Ge(100) slab with I surface coverage of 7.8 atoms per square nanometre, built from the bare p(2×2) surface with buckled dimers, removal of one surface atom as GeI4(g), 1.28 nm² cell by r2SCAN+rVV10 (remark: not checked against measurements; a rebuilt layer, which a real surface needn't reach; an upper bound) → E<sub>rem</sub>, lowest value among the sites found, any ligands sourced from the surface 2.12 eV
reconstructed α-cristobalite SiO<sub>2</sub>(101) bearing NH<sub>2</sub>, after adsorption of 4.9 HF/nm², removal of one surface atom as H2O(g), 1.63 nm² cell by rev-vdW-DF2//r2SCAN+rVV10 (remark: not checked against measurements; an upper bound; the surface is metastable, as it has a lower form) → E<sub>rem</sub>, lowest value among the sites found, any ligands sourced from the surface 3.91 eV
H-adsorbed GaAs(110) (θ = 11.8 H/nm², initially adsorbate-free surface), removal of one surface atom as GaH3(g), 1.35 nm² cell by RPBE//r2SCAN+rVV10 (remark: not checked against measurements; a rebuilt layer, which a real surface needn't reach; an upper bound) → E<sub>rem</sub>, lowest value among the sites found, any ligands sourced from the surface 1.76 eV
rearranged form of bare C54-TiSi2(001), after adsorbing 11.5 O per nm², removal of one surface atom as TiO2(g), 1.57 nm² cell by rev-vdW-DF2//r2SCAN+rVV10 (remark: not checked against measurements; a rebuilt layer, which a real surface needn't reach; an upper bound; r2SCAN+rVV10's magnetism here may be an artefact) → E<sub>rem</sub>, lowest value among the sites found, any ligands sourced from the surface 7.03 eV
rearranged form of amorphous Al2O3 with F, after replacing 3.6 O per nm² by 2 F each, removal of one surface atom as AlF3(g), 1.11 nm² cell by rev-vdW-DF2//r2SCAN+rVV10 (remark: not checked against measurements; a rebuilt layer, which a real surface needn't reach; an upper bound; one patch of a glass that a learned potential made) → E<sub>rem</sub>, lowest value among the sites found, any ligands sourced from the surface 4.79 eV
diamond(100)-(2×1), with one H on each dimer atom, after replacing 4.0 H per nm² by Cl, removal of one surface atom as CCl2(g), 1.01 nm² cell by r2SCAN+rVV10 (remark: not checked against measurements; an upper bound) → E<sub>rem</sub>, lowest value among the sites found, any ligands sourced from the surface 9.49 eV
3.6 I atoms nm⁻² on initially bare CoSi<sub>2</sub>(111) ending in a Si-Co-Si trilayer, removal of one surface atom as CoI3(g), 1.10 nm² cell by RPBE//r2SCAN+rVV10 (remark: not checked against measurements; an upper bound) → E<sub>rem</sub>, lowest value among the sites found, any ligands sourced from the surface 4.09 eV
F-terminated Si(111) (one F per top Si atom) with 5.2 F per nm² additionally adsorbed, removal of one surface atom as SiF3(g), 1.15 nm² cell by HSE06//r2SCAN+rVV10 (remark: not checked against measurements; a rebuilt layer, which a real surface needn't reach; an upper bound) → E<sub>rem</sub>, lowest value among the sites found, any ligands sourced from the surface 2.93 eV
GaN(10-10) terminated by one NH<sub>2</sub> per top Ga and one H per top N, loaded with 4.1 HF/nm², removal of one surface atom as NH3(g), 0.99 nm² cell by r2SCAN+rVV10 (remark: not checked against measurements; an upper bound) → E<sub>rem</sub>, lowest value among the sites found, any ligands sourced from the surface 0.62 eV
aminated m-HfO<sub>2</sub>(001) (initially 3.8 μ-NH<sub>2</sub> nm⁻² and 3.8 μ-OH nm⁻²) at an adsorbed HF coverage of 3.8 nm⁻², removal of one surface atom as H2O(g), 1.05 nm² cell by r2SCAN+rVV10 (remark: not checked against measurements; a rebuilt layer, which a real surface needn't reach; an upper bound; the starting surface has a lower form) → E<sub>rem</sub>, lowest value among the sites found, any ligands sourced from the surface 2.03 eV
F adsorbed on clean Rh(111), coverage 16.1 nm⁻², removal of one surface atom as RhF3(g), 0.75 nm² cell by r2SCAN+rVV10 (remark: not checked against measurements; a rebuilt layer, which a real surface needn't reach; an upper bound; r2SCAN+rVV10's magnetism here may be an artefact) → E<sub>rem</sub>, lowest value among the sites found, any ligands sourced from the surface 4.04 eV
H-adsorbed InP(110) (θ = 10.9 H/nm², initially adsorbate-free surface), removal of one surface atom as InH(g), 1.47 nm² cell by rev-vdW-DF2//r2SCAN+rVV10 (remark: not checked against measurements; a rebuilt layer, which a real surface needn't reach; an upper bound) → E<sub>rem</sub>, lowest value among the sites found, any ligands sourced from the surface 2.66 eV
S adsorbed on clean Ir(100), coverage 13.6 nm⁻², removal of one surface atom as Ir(g), 1.18 nm² cell by rev-vdW-DF2//r2SCAN+rVV10 (remark: not checked against measurements; a rebuilt layer, which a real surface needn't reach; an upper bound) → E<sub>rem</sub>, lowest value among the sites found, any ligands sourced from the surface 7.79 eV
F adsorbed on clean Ag(100), coverage 0.8 nm⁻², removal of one surface atom as Ag(g), 1.33 nm² cell by rev-vdW-DF2//r2SCAN+rVV10 (remark: not checked against measurements; an upper bound) → E<sub>rem</sub>, lowest value among the sites found, any ligands sourced from the surface 3.13 eV
(11-20) face of 4H-SiC, initially bare, after adsorbing 0.9 HCl per square nanometre, removal of one surface atom as SiCl(g), 1.07 nm² cell by HSE06//r2SCAN+rVV10 (remark: not checked against measurements; an upper bound) → E<sub>rem</sub>, lowest value among the sites found, any ligands sourced from the surface 8.63 eV
otherwise clean (10-10) surface of β-Si<sub>3</sub>N<sub>4</sub> at an adsorbed HBr coverage of 3.0 nm⁻², removal of one surface atom as NH3(g), 1.32 nm² cell by r2SCAN+rVV10 (remark: not checked against measurements; a rebuilt layer, which a real surface needn't reach; an upper bound) → E<sub>rem</sub>, lowest value among the sites found, any ligands sourced from the surface 9.81 eV
Br adsorbed on clean Ru(10-10), coverage 4.4 nm⁻², removal of one surface atom as RuBr3(g), 0.92 nm² cell by r2SCAN+rVV10 (remark: not checked against measurements; an upper bound; its electronic state is in doubt; r2SCAN+rVV10's magnetism here may be an artefact) → E<sub>rem</sub>, lowest value among the sites found, any ligands sourced from the surface 9.73 eV
hydroxylated MgO(111) (13.1 bridging OH/nm²) after OH → F exchange at 9.8 sites per nm², removal of one surface atom as MgF2(g), 0.92 nm² cell by r2SCAN+rVV10 (remark: not checked against measurements; an upper bound) → E<sub>rem</sub>, lowest value among the sites found, any ligands sourced from the surface 7.05 eV
I-adsorbed ZrN(100) (θ = 7.2 I/nm², initially adsorbate-free surface), removal of one surface atom as ZrI(g), 0.84 nm² cell by RPBE//r2SCAN+rVV10 (remark: not checked against measurements; an upper bound) → E<sub>rem</sub>, lowest value among the sites found, any ligands sourced from the surface 5.78 eV
initially bare Si0.5Ge0.5(100), with buckled dimers (p(2×2)), after adsorbing 8.2 H per nm², removal of one surface atom as SiH2(g), 1.23 nm² cell by rev-vdW-DF2//r2SCAN+rVV10 (remark: not checked against measurements; a rebuilt layer, which a real surface needn't reach; an upper bound; one random arrangement of the alloy) → E<sub>rem</sub>, lowest value among the sites found, any ligands sourced from the surface 4.33 eV
2D monolayer MoS<sub>2</sub> with substituted S sites at an areal density of 2.9 nm⁻² (2 O per site), removal of one surface atom as SO2(g), 1.40 nm² cell by HSE06//r2SCAN+rVV10 (remark: not checked against measurements; a rebuilt layer, which a real surface needn't reach; an upper bound; this coverage is unstable against its neighbours, or a lower structure was missed) → E<sub>rem</sub>, lowest value among the sites found, any ligands sourced from the surface 0.09 eV
(001) surface of anatase TiO<sub>2</sub>, initially clean, following adsorption of 3.1 HF nm⁻², removal of one surface atom as TiF4(g), 1.28 nm² cell by HSE06//r2SCAN+rVV10 (remark: not checked against measurements; a rebuilt layer, which a real surface needn't reach; an upper bound; the starting surface has a lower form) → E<sub>rem</sub>, lowest value among the sites found, any ligands sourced from the surface 5.63 eV
restructured bare (001) surface of monoclinic ZrO<sub>2</sub> following exchange of 2.8 oxygen atoms per nm² for 2 Cl apiece, removal of one surface atom as ZrCl4(g), 1.07 nm² cell by RPBE//r2SCAN+rVV10 (remark: not checked against measurements; a rebuilt layer, which a real surface needn't reach; an upper bound) → E<sub>rem</sub>, lowest value among the sites found, any ligands sourced from the surface 1.70 eV
initially bare monoclinic WO3(001), after replacing 5.5 O per nm² by 2 Cl each, removal of one surface atom as WO2Cl2(g), 1.08 nm² cell by RPBE//r2SCAN+rVV10 (remark: not checked against measurements; a rebuilt layer, which a real surface needn't reach; an upper bound) → E<sub>rem</sub>, lowest value among the sites found, any ligands sourced from the surface -0.85 eV